diamond cubic Si in Fd-3m, Si–Al defect pair (Si_i–Al_Si)
functional: DFT-HSE06
remark: Al_Si–Si_i(+1) has rearranged away from the named sites
pairing energy for E_F at midgap (positive means attraction): 1.89 eV
pairing energy for E_F at the CBM (positive means attraction): 0.87 eV
pairing energy for neutral defects (positive means attraction): 2.06 eV